DFT results

Compound & Symmetry & System & experiment & Method & Theoretical band gap [eV] \\
\hline
cubic O3SrTi & - & +1.6% uniaxial strain along [110] & unstrained O3SrTi (perovskite, Pm-3m): band gap 3.25 eV (indirect) & LDA & 1.74 \\
HfPtS2Se2 & P2/m & - & - & HSEsol & 1.01 \\